Relaxed structures from a DFT study of these cases:
- an O vacancy with added H near the interface of Al2O3 on In0.5Ga0.5As(110)
- an O vacancy near the interface of Al2O3 on In0.5Ga0.5As(110)

They can include metastable forms and reference structures, such as a clean host or a free molecule. Learned potentials proposed many of the starting structures, and made any amorphous part.

A periodic cell (Al60As54Ga30H5In24O89, charge +1), relaxed in r2SCAN:
262
Lattice="11.849 0 0 0 12.4576 0 0.4713 -0.3127 30.4117" pbc="T T T"
As 1.602 4.113 0.154
As 1.581 8.224 0.19
As 7.34 8.275 0.15
As 1.591 12.418 0.322
As 7.808 4.175 0.438
Ga 3.038 6.177 0.49
Ga 9.055 1.929 0.63
Ga 8.886 6.481 0.651
Ga 8.91 10.055 0.701
Ga 2.688 10.284 0.834
As 7.707 12.303 0.785
Ga 2.699 2.078 0.878
H 8.504 12.318 2.073
In 0.166 4.117 2.355
In 0.226 8.213 2.434
In 6.019 8.194 2.429
In 6.07 4.155 2.468
In 0.109 12.341 2.491
As 10.437 2.018 2.639
As 4.411 2.102 2.619
As 4.386 6.151 2.577
As 10.394 6.195 2.568
As 4.363 10.234 2.619
As 10.39 10.228 2.645
In 5.796 12.381 2.658
Ga 8.932 1.984 4.637
As 1.636 4.087 4.572
As 7.596 4.071 4.607
Ga 3.066 6.124 4.648
Ga 8.967 6.152 4.622
As 1.684 8.189 4.619
As 7.565 8.204 4.574
Ga 8.922 10.278 4.646
As 1.671 12.364 4.619
Ga 3.002 2.021 4.68
Ga 3.012 10.275 4.695
As 7.535 12.365 4.653
In 11.883 4.045 6.646
In 11.881 8.196 6.647
As 10.289 1.963 6.713
In 5.983 4.044 6.685
As 4.378 6.108 6.733
As 10.291 6.119 6.714
In 5.974 8.184 6.665
As 4.382 10.267 6.747
As 10.287 10.278 6.707
In 5.96 12.359 6.746
In 11.892 12.351 6.667
As 4.362 1.98 6.753
Ga 2.96 1.966 8.801
Ga 8.92 1.953 8.781
As 1.592 4.033 8.771
As 7.557 4.022 8.79
Ga 2.969 6.105 8.76
Ga 8.918 6.102 8.777
As 1.602 8.181 8.753
As 7.562 8.178 8.763
Ga 2.977 10.25 8.781
Ga 8.911 10.263 8.76
As 1.615 12.332 8.771
As 7.554 12.34 8.82
In 5.93 3.999 10.846
As 4.351 6.085 10.81
In 5.952 8.152 10.826
In 11.846 8.168 10.824
As 4.368 10.229 10.832
As 10.235 10.245 10.85
In 11.85 12.318 10.829
As 4.32 1.939 10.885
As 10.242 1.935 10.885
In 11.848 4.006 10.859
As 10.244 6.081 10.883
In 5.919 12.335 10.867
Ga 2.99 6.083 12.847
Ga 8.779 10.264 12.85
Ga 8.838 1.919 12.936
As 1.641 4.008 12.924
Ga 8.82 6.039 12.918
As 1.628 8.161 12.88
Ga 3.051 10.202 12.905
As 1.676 12.266 12.874
As 7.423 -0.121 13.009
Ga 2.977 1.925 12.968
As 7.431 3.979 13.004
As 7.48 8.131 12.965
In 11.75 8.149 14.837
In 11.794 12.264 14.789
As 10.373 1.946 14.903
As 10.264 6.019 14.924
As 10.17 10.22 14.87
In 11.943 4.012 15.015
As 4.201 6.055 14.996
As 4.369 10.225 15.027
In 5.813 3.973 15.117
In 5.867 8.078 15.051
As 4.234 1.878 15.168
In 6.022 -0.104 15.281
Ga 8.525 10.285 16.691
Ga 2.467 6.314 16.752
Ga 2.698 9.86 16.794
As 7.786 3.838 16.922
Ga 8.964 5.997 16.999
As 1.485 12.112 16.999
Ga 9.359 1.817 17.122
Ga 2.664 1.98 17.095
As 0.979 8.169 17.142
As 7.497 8.017 17.173
As 7.644 -0.009 17.398
As 1.327 4.126 17.356
H 3.524 9.491 18.176
H 7.14 3.822 18.285
O 3.543 6.661 18.279
O 10.544 2.63 18.441
H 10.671 9.972 18.404
Al 11.527 11.426 18.644
O 9.901 5.503 18.784
O 3.44 1.483 18.869
Al 11.121 4.236 18.967
O 10.524 0.243 19.091
O 5.054 4.134 19.119
Al 2.25 0.142 19.374
Al 3.887 5.386 19.429
Al 3.958 8.014 19.39
O 8.25 10.01 19.524
Al 7.202 8.577 19.617
O 5.354 9.141 19.557
Al 9.924 9.248 19.849
O 0.967 11.179 19.797
Al 11.129 1.657 19.939
O 8.938 7.78 19.852
Al 4.095 2.743 19.971
O 6.417 11.613 20.092
O 1.145 1.364 20.23
O 2.875 4.144 20.211
Al 9.076 6.125 20.244
O 3.371 11.321 20.232
O 6.002 2.348 20.413
Al 6.321 4.083 20.382
O 4.665 6.663 20.394
O 2.438 8.43 20.353
Al 5.024 10.664 20.405
O 7.423 5.474 20.492
O 0.873 5.814 20.486
Al 2.061 10.139 20.625
O 10.935 3.603 20.66
O 11.455 8.618 20.697
Al 6.427 0.722 20.792
Al 8.311 11.25 20.77
O 10.081 10.689 20.944
Al 0.945 7.47 20.953
O 8.161 0.601 21.099
O 6.851 8.038 21.375
Al 1.77 4.691 21.491
Al 6.008 6.434 21.545
O 3.595 2.154 21.63
O 10.731 1.219 21.701
Al 1.887 1.844 21.764
O 9.928 5.994 21.844
O 5.508 4.607 21.87
Al 11.299 10.011 22.03
O 5.316 0.436 22.076
O 5.056 10.211 22.149
Al 10.301 4.25 22.204
O 1.321 10.021 22.214
Al 9.082 1.475 22.263
O 7.813 10.549 22.39
O 1.189 3.267 22.481
O 8.816 3.212 22.613
Al 6.556 9.297 22.575
O 2.733 5.482 22.741
O 0.679 7.16 22.768
O 1.479 0.562 22.946
Al 4.873 2 22.979
Al 10.735 7.198 23.018
Al 11.534 0.464 23.08
O 5.264 6.697 23.116
O 10.531 8.921 23.224
Al 4.444 5.096 23.344
Al 4.831 11.645 23.273
O 11.156 11.288 23.371
O 9.01 0.482 23.726
O 11.208 4.446 23.702
Al 2.051 9.694 23.785
O 6.52 2.013 23.869
Al 2.06 6.659 23.937
O 2.984 8.222 23.877
O 4.345 3.456 24.006
Al 8.032 11.425 23.953
O 4.148 0.778 24.145
Al 7.65 3.364 24.113
O 6.242 8.778 24.205
O 3.285 10.938 24.172
O 6.333 11.739 24.214
Al 0.532 3.055 24.287
O 11.24 1.627 24.363
Al 4.629 7.702 24.413
Al 2.406 0.618 24.479
O 10.193 6.744 24.628
Al 10.794 10.072 24.638
O 6.914 4.793 24.659
O 2.127 2.3 24.935
O 3.741 6.065 24.923
O 0.773 9.706 24.965
O 8.934 10.321 24.974
Al 9.568 1.34 25.241
Al 6.086 0.73 25.279
Al 11.307 5.382 25.266
O 8.879 2.985 25.35
O 0.999 6.426 25.408
Al 3.759 2.853 25.555
O 12.149 3.884 25.857
Al 6.637 8.56 25.927
O 2.118 -0.13 26.044
O 7.789 0.542 25.974
Al 3.391 11.095 26.007
O 7.595 7.051 26.075
O 4.904 8.232 26.139
Al 9.347 7.072 26.166
O 5.066 1.853 26.328
Al 6.903 5.365 26.297
O 5.001 11.524 26.333
O 10.837 10.356 26.41
O 3.058 4.041 26.729
Al 3.865 5.66 26.665
O 10.279 5.695 26.773
Al 0.721 9.986 26.805
Al 9.048 10.148 26.805
O 10.157 1.486 26.887
O 2.593 9.775 26.86
O 7.206 9.873 26.951
O 5.449 5.489 27.137
Al 9.052 3.109 27.162
Al 1.256 6.863 27.155
Al 1.385 3.717 27.25
O 9.511 8.41 27.299
O 2.974 7.019 27.438
O 7.803 4.368 27.477
Al 3.816 8.62 27.524
O 12.214 8.315 27.606
Al 7.977 0.4 27.741
Al 5.823 10.786 27.718
Al 1.812 0.376 27.816
O 1.001 2.025 27.82
O 0.815 5.315 27.962
O 0.556 11.513 27.972
O 9.135 11.527 27.986
Al 5.007 1.261 28.084
O 6.342 -0.062 28.315
O 3.443 0.591 28.276
Al 11.145 1.911 28.265
O 8.097 2.053 28.276
O 10.46 3.558 28.34
Al 10.928 5.255 28.368
O 4.81 9.626 28.507
Al 10.725 8.29 28.638
Al 6.988 3.384 28.831
Al 10.778 11.527 28.798
O 5.467 2.639 29
O 10.55 6.642 29.373
O 10.731 0.758 29.518
O 10.613 9.854 29.503
H 4.581 5.873 29.757

A periodic cell (Al60As54Ga30H5In24O89, charge +1), relaxed in r2SCAN:
262
Lattice="11.849 0 0 0 12.4576 0 0.4713 -0.3127 30.4117" pbc="T T T"
As 1.641 4.115 0.149
As 1.619 8.224 0.184
As 7.349 8.267 0.153
As 1.636 12.428 0.312
As 7.811 4.166 0.425
Ga 3.074 6.179 0.489
Ga 9.065 1.915 0.608
Ga 8.893 6.467 0.644
Ga 8.921 10.045 0.695
Ga 2.736 10.288 0.8
As 7.722 12.293 0.789
Ga 2.744 2.086 0.871
H 8.525 12.312 2.073
In 0.195 4.118 2.34
In 0.252 8.216 2.417
In 6.042 8.199 2.432
In 6.099 4.161 2.466
In 0.145 12.346 2.47
As 10.462 2.018 2.613
As 4.446 2.11 2.621
As 4.416 6.155 2.579
As 10.42 6.195 2.553
As 4.392 10.241 2.609
As 10.42 10.233 2.625
In 5.823 12.386 2.663
Ga 8.969 1.991 4.615
As 1.664 4.095 4.563
As 7.636 4.081 4.598
Ga 3.092 6.132 4.64
Ga 9.005 6.162 4.609
As 1.715 8.199 4.603
As 7.602 8.214 4.567
Ga 8.958 10.289 4.626
As 1.703 12.374 4.607
Ga 3.032 2.032 4.671
Ga 3.041 10.285 4.681
As 7.57 12.375 4.652
In 11.919 4.059 6.637
In 11.919 8.212 6.631
As 4.398 1.996 6.742
As 10.328 1.975 6.693
In 6.019 4.059 6.668
As 4.413 6.123 6.72
As 10.33 6.136 6.703
In 6.009 8.199 6.653
As 4.419 10.282 6.734
As 10.327 10.294 6.683
In 5.995 12.375 6.744
In 11.932 12.366 6.657
Ga 3.006 6.124 8.744
As 1.646 8.204 8.734
As 7.604 8.2 8.749
Ga 8.95 10.286 8.726
Ga 3.002 1.985 8.788
Ga 8.962 1.971 8.755
As 7.604 4.041 8.767
As 1.632 4.051 8.762
Ga 8.959 6.124 8.762
Ga 3.019 10.274 8.769
As 1.656 12.353 8.764
As 7.592 12.361 8.821
In 5.975 4.022 10.813
As 4.405 6.107 10.783
In 5.991 8.18 10.806
In 11.892 8.196 10.8
As 4.41 10.259 10.827
As 10.281 10.276 10.806
In 11.904 12.345 10.832
In 5.965 -0.096 10.878
As 4.365 1.964 10.873
As 10.287 1.958 10.857
In 11.898 4.031 10.855
As 10.295 6.108 10.868
Ga 3.069 6.114 12.828
As 1.701 8.178 12.838
Ga 8.81 10.288 12.783
Ga 8.875 1.959 12.893
As 1.71 4.046 12.911
Ga 8.869 6.081 12.894
As 7.515 8.163 12.948
Ga 3.091 10.242 12.898
As 1.716 12.303 12.889
As 7.468 -0.092 13.039
Ga 3.037 1.95 12.961
As 7.485 4.024 12.965
As 10.304 10.214 14.714
As 10.469 2.006 14.797
In 11.843 8.125 14.794
In 11.864 12.298 14.845
As 10.287 6.048 14.922
In 12.017 4.082 15.001
As 4.244 6.106 15.002
In 5.867 4.033 15.058
In 5.932 8.116 15.059
As 4.375 10.221 15.051
As 4.305 1.956 15.161
In 5.962 -0.106 15.258
Ga 8.759 10.185 16.539
Ga 2.475 6.372 16.753
Ga 2.669 9.98 16.825
As 7.807 3.897 16.906
Ga 9.439 1.982 16.968
Ga 9.009 6.053 17.021
As 1.496 12.239 17.011
Ga 2.686 1.965 17.052
As 0.985 8.232 17.127
As 7.937 -0.028 17.158
As 7.559 8.099 17.202
As 1.363 4.157 17.351
H 3.488 9.542 18.21
H 7.169 3.774 18.267
O 3.554 6.711 18.273
O 10.605 2.581 18.401
H 10.62 9.904 18.546
O 9.91 5.515 18.804
O 3.377 1.513 18.878
Al 11.143 4.238 18.971
O 5.034 4.165 19.095
Al 2.186 0.147 19.334
O 10.136 0.184 19.269
Al 3.872 5.42 19.418
Al 3.948 8.063 19.4
Al 11.183 11.275 19.372
O 5.361 9.212 19.558
Al 8.216 11.911 19.566
Al 7.187 8.693 19.694
O 8.287 10.14 19.664
O 1.009 11.162 19.75
O 6.267 11.851 19.782
O 8.841 7.8 19.885
Al 11.007 1.687 19.972
Al 4.038 2.763 19.974
Al 9.852 9.208 20.05
O 1.016 1.316 20.217
O 2.872 4.173 20.22
O 3.356 11.349 20.247
Al 9.034 6.128 20.252
Al 6.265 4.112 20.389
O 4.625 6.7 20.401
O 2.387 8.419 20.357
Al 5.037 10.762 20.384
O 5.874 2.396 20.472
O 7.392 5.469 20.473
O 0.826 5.743 20.511
O 10.838 3.544 20.637
Al 2.086 10.145 20.653
Al 6.317 0.778 20.814
O 8.067 0.752 20.894
O 11.32 8.401 20.882
O 10.475 10.68 20.892
Al 0.927 7.399 20.996
O 6.796 8.034 21.384
Al 1.766 4.655 21.522
O 3.506 2.113 21.616
Al 5.956 6.457 21.56
O 10.651 1.184 21.713
Al 1.798 1.789 21.749
O 9.884 5.954 21.841
O 5.472 4.64 21.874
O 5.257 0.388 22.074
O 5.093 10.244 22.111
Al 8.976 1.422 22.217
Al 10.24 4.211 22.204
Al 11.356 9.923 22.183
O 1.336 9.979 22.243
O 1.132 3.23 22.461
O 7.891 10.38 22.489
O 8.755 3.177 22.595
Al 6.576 9.295 22.605
O 2.72 5.444 22.769
O 0.678 7.098 22.808
O 1.398 0.523 22.945
Al 4.792 1.969 22.963
Al 10.719 7.174 22.998
Al 11.443 0.429 23.1
O 5.228 6.693 23.14
O 10.533 8.883 23.348
Al 4.824 11.606 23.305
Al 4.443 5.08 23.375
O 11.139 11.251 23.448
O 8.945 0.457 23.691
O 11.163 4.396 23.694
O 6.476 1.999 23.822
Al 2.041 9.655 23.837
O 2.955 8.181 23.924
Al 8.03 11.337 23.902
O 4.299 3.422 23.99
Al 2.049 6.611 23.974
O 4.087 0.748 24.127
Al 7.605 3.354 24.09
O 6.159 8.775 24.236
O 3.284 10.885 24.189
O 6.334 11.747 24.224
Al 0.478 3.016 24.283
O 11.18 1.599 24.372
Al 4.606 7.686 24.45
Al 2.351 0.584 24.47
O 10.152 6.679 24.603
O 6.827 4.758 24.654
Al 10.768 10.068 24.738
O 2.08 2.267 24.925
O 3.728 6.026 24.951
O 0.76 9.699 25.016
O 8.942 10.363 25.062
Al 6.12 0.754 25.245
Al 9.49 1.316 25.226
O 8.832 2.981 25.331
Al 11.273 5.348 25.255
O 0.973 6.386 25.428
Al 3.722 2.81 25.539
O 12.114 3.853 25.85
Al 6.603 8.538 25.946
O 2.094 -0.162 26.042
O 7.778 0.585 25.987
Al 3.369 11.063 26.025
O 7.562 7.021 26.057
Al 9.316 7.034 26.144
O 4.883 8.18 26.194
O 5.055 1.823 26.3
Al 6.865 5.338 26.294
O 4.979 11.449 26.354
O 10.832 10.319 26.517
O 3.034 3.998 26.723
Al 3.848 5.62 26.691
O 10.258 5.67 26.769
O 10.12 1.474 26.867
O 2.584 9.742 26.896
Al 0.727 9.95 26.858
Al 9.012 10.116 26.857
O 7.18 9.828 26.995
Al 9.027 3.087 27.148
Al 1.358 3.686 27.235
O 5.43 5.44 27.171
Al 1.237 6.818 27.171
O 9.482 8.361 27.292
O 7.786 4.351 27.466
O 2.953 6.975 27.465
O 12.205 8.271 27.63
Al 3.799 8.583 27.572
Al 7.953 0.395 27.75
Al 5.795 10.753 27.748
Al 1.8 0.362 27.814
O 0.977 2.001 27.813
O 0.792 5.27 27.969
O 0.57 11.492 28.001
O 9.096 11.517 28.006
Al 4.998 1.243 28.062
Al 11.117 1.885 28.242
O 6.32 -0.081 28.314
O 3.431 0.586 28.252
O 8.082 2.044 28.291
O 10.436 3.531 28.334
Al 10.902 5.224 28.36
Al 10.698 8.256 28.627
O 4.785 9.599 28.564
Al 6.969 3.378 28.825
Al 10.764 11.496 28.764
O 5.451 2.622 28.984
O 10.537 6.61 29.372
O 10.721 0.73 29.497
O 10.593 9.826 29.486
H 4.626 5.877 29.766

A periodic cell (Al60As54Ga30H5In24O89, net moment 1 μB), relaxed in r2SCAN:
262
Lattice="11.849 0 0 0 12.4576 0 0.4713 -0.3127 30.4117" pbc="T T T"
As 1.625 4.128 0.14
As 1.601 8.243 0.179
As 7.349 8.279 0.157
As 1.609 12.439 0.315
As 7.81 4.173 0.438
Ga 3.062 6.196 0.48
Ga 9.059 1.927 0.645
Ga 8.889 6.48 0.659
Ga 8.921 10.052 0.711
Ga 2.707 10.302 0.831
As 7.712 12.303 0.788
Ga 2.726 2.097 0.872
H 8.513 12.313 2.074
In 0.19 4.131 2.352
In 0.248 8.227 2.433
In 6.034 8.212 2.444
In 6.086 4.17 2.486
In 0.134 12.358 2.497
As 10.457 2.033 2.638
As 4.427 2.119 2.619
As 4.402 6.168 2.571
As 10.413 6.207 2.562
As 10.412 10.243 2.638
As 4.377 10.254 2.618
In 5.814 12.398 2.679
Ga 8.96 2.004 4.649
As 1.654 4.107 4.571
As 7.622 4.092 4.613
Ga 8.994 6.174 4.63
As 1.704 8.209 4.617
As 7.588 8.226 4.579
Ga 8.95 10.298 4.648
As 1.69 12.384 4.627
Ga 3.023 2.041 4.689
Ga 3.088 6.144 4.65
Ga 3.034 10.295 4.706
As 7.561 12.386 4.662
As 10.315 1.987 6.721
In 6.012 4.068 6.702
In 11.91 4.07 6.662
As 4.408 6.134 6.724
As 10.316 6.146 6.716
In 6.005 8.21 6.685
In 11.911 8.221 6.662
As 4.41 10.293 6.75
As 10.316 10.304 6.699
In 11.922 12.377 6.695
As 4.389 2.005 6.751
In 5.99 12.385 6.768
As 7.579 -0.09 8.839
Ga 2.994 1.993 8.812
Ga 8.951 1.98 8.805
As 7.585 4.05 8.8
As 1.627 4.062 8.773
Ga 3.005 6.134 8.763
Ga 8.945 6.131 8.793
As 1.642 8.211 8.753
As 7.589 8.21 8.777
Ga 3.016 10.283 8.802
Ga 8.944 10.294 8.761
As 1.648 12.362 8.792
As 4.385 6.12 10.805
In 11.884 8.201 10.829
As 10.287 10.284 10.819
In 5.953 -0.09 10.911
In 11.901 -0.1 10.879
As 4.349 1.968 10.889
As 10.283 1.968 10.894
In 5.96 4.029 10.869
In 11.892 4.035 10.878
As 10.288 6.112 10.878
In 5.983 8.192 10.859
As 4.387 10.267 10.859
Ga 3.02 6.116 12.848
Ga 8.853 10.31 12.832
As 1.689 4.032 12.932
Ga 8.863 6.081 12.921
As 1.641 8.19 12.892
Ga 3.05 10.243 12.942
As 1.677 12.31 12.949
As 7.481 -0.088 13.027
Ga 3.028 1.943 12.999
Ga 8.886 1.955 12.967
As 7.488 4.022 13
As 7.537 8.179 12.968
In 11.732 8.195 14.839
As 10.405 1.984 14.942
As 10.29 6.039 14.936
As 10.163 10.26 14.871
In 11.801 12.276 14.918
In 11.983 4.038 15.026
As 4.261 6.114 14.966
As 4.396 10.26 15.036
As 4.373 1.906 15.132
In 5.877 4.033 15.112
In 5.933 8.144 15.071
In 6.143 -0.121 15.354
Ga 8.261 10.377 16.449
Ga 2.488 6.335 16.682
Ga 2.694 9.933 16.779
As 7.832 3.854 16.939
Ga 2.768 1.925 17.013
Ga 8.975 6.004 17.016
As 1.577 12.201 17.012
As 1.001 8.198 17.121
Ga 9.474 1.898 17.223
As 7.531 8.002 17.189
As 1.44 4.139 17.32
As 7.763 0.116 17.48
O 3.532 6.655 18.248
H 3.48 9.468 18.194
H 7.156 3.874 18.293
O 10.735 2.767 18.444
H 10.6 9.94 18.473
O 9.966 5.516 18.833
O 3.427 1.462 18.893
Al 11.301 4.375 19.043
O 10.471 0.415 19.12
O 5.009 4.111 19.105
Al 2.161 0.148 19.328
Al 11.092 11.339 19.294
Al 3.846 5.37 19.387
Al 3.909 8.003 19.351
Al 7.13 8.506 19.599
O 5.311 9.113 19.564
O 8.203 9.927 19.618
Al 9.838 9.117 19.809
O 0.881 11.174 19.833
O 8.855 7.693 19.877
Al 11.163 1.794 19.957
Al 4.049 2.732 19.965
O 6.371 11.581 20.099
O 2.834 4.143 20.214
Al 9.043 6.046 20.247
O 3.31 11.284 20.22
O 1.132 1.374 20.266
O 2.361 8.379 20.329
O 5.966 2.342 20.42
Al 6.275 4.065 20.357
O 0.759 5.73 20.439
O 4.609 6.643 20.383
Al 4.963 10.635 20.39
O 7.388 5.427 20.509
Al 2.011 10.105 20.583
O 10.963 3.603 20.714
O 11.37 8.555 20.7
Al 8.164 11.236 20.745
Al 6.378 0.718 20.754
O 10.159 10.732 20.804
Al 0.88 7.409 20.904
O 8.106 0.564 21.121
O 6.795 7.999 21.378
Al 1.718 4.649 21.487
Al 5.952 6.404 21.534
O 10.718 1.218 21.716
O 3.58 2.166 21.651
Al 1.886 1.815 21.79
O 5.45 4.583 21.855
O 9.882 5.953 21.866
Al 11.288 9.962 22.014
O 5.286 0.425 22.061
O 5.04 10.198 22.142
Al 10.271 4.221 22.233
O 1.288 9.972 22.191
Al 9.061 1.442 22.253
O 7.827 10.508 22.38
O 1.18 3.235 22.515
O 8.796 3.176 22.619
Al 6.532 9.269 22.561
O 2.68 5.47 22.719
O 0.634 7.111 22.728
O 1.464 0.528 22.963
Al 4.862 1.993 22.973
Al 10.692 7.168 23.003
Al 11.517 0.445 23.082
O 5.224 6.662 23.116
O 10.485 8.899 23.195
Al 4.389 5.071 23.316
O 11.11 11.259 23.32
Al 4.814 11.634 23.255
O 8.998 0.458 23.727
O 11.182 4.412 23.725
Al 2.031 9.682 23.763
O 6.501 1.993 23.873
Al 2.021 6.644 23.92
O 2.95 8.203 23.862
Al 8.017 11.404 23.94
O 4.33 3.446 24.016
O 4.141 0.761 24.147
Al 7.64 3.335 24.113
O 6.216 8.753 24.193
O 3.265 10.923 24.16
O 6.32 11.719 24.191
Al 0.518 3.026 24.306
O 11.235 1.587 24.389
Al 4.594 7.677 24.402
Al 2.398 0.595 24.488
O 10.178 6.734 24.628
Al 10.765 10.055 24.615
O 6.938 4.779 24.654
O 3.686 6.045 24.909
O 0.745 9.696 24.936
O 2.118 2.273 24.951
O 8.911 10.295 24.961
Al 9.553 1.311 25.245
Al 6.064 0.704 25.271
Al 11.287 5.361 25.271
O 8.866 2.955 25.354
O 0.968 6.418 25.398
Al 3.747 2.835 25.562
O 12.142 3.867 25.87
Al 6.612 8.538 25.914
O 2.102 -0.159 26.047
O 7.77 0.513 25.972
Al 3.378 11.071 25.997
O 7.578 7.037 26.076
O 4.878 8.209 26.127
Al 9.329 7.058 26.163
O 5.059 1.836 26.329
Al 6.894 5.344 26.289
O 4.991 11.505 26.314
O 10.817 10.349 26.384
Al 3.838 5.643 26.647
O 3.043 4.022 26.735
O 10.254 5.676 26.771
O 2.572 9.749 26.839
Al 0.7 9.975 26.785
Al 9.03 10.131 26.794
O 10.135 1.457 26.894
O 7.188 9.852 26.936
O 5.427 5.473 27.103
Al 1.233 6.85 27.146
Al 9.034 3.087 27.163
Al 1.374 3.7 27.269
O 9.498 8.399 27.291
O 2.952 6.998 27.43
O 7.783 4.348 27.479
Al 3.792 8.598 27.516
O 12.195 8.305 27.59
Al 7.966 0.38 27.738
Al 5.809 10.769 27.703
Al 1.801 0.35 27.828
O 0.989 2.002 27.824
O 0.794 5.306 27.959
O 0.539 11.488 27.966
O 9.12 11.504 27.982
Al 5 1.246 28.082
O 6.328 -0.083 28.307
O 3.439 0.568 28.257
Al 11.132 1.889 28.263
O 8.08 2.032 28.277
O 10.448 3.539 28.333
Al 10.908 5.239 28.365
O 4.79 9.613 28.486
Al 10.711 8.279 28.633
Al 6.98 3.364 28.843
Al 10.765 11.51 28.798
O 5.457 2.62 29.006
O 10.542 6.632 29.363
O 10.727 0.737 29.516
O 10.609 9.839 29.497
H 4.601 5.891 29.742
